{"compound": "V_C near the interface of SiO₂ on the polar faces of 4H-SiC", "system": "SiC side of interface 1 between Si-face 4H-SiC(0001) and SiO₂, depth 1.3 Å, site with bonds to 4 Si", "method": "TASK", "remark": "one site in one model; the defect moves or rebonds away from this site; includes a wider rearrangement of the stack; the same calculation in HSE06 missed its lab check", "transition level above valence band of 4H-SiC (+1/0) [eV]": 1.35}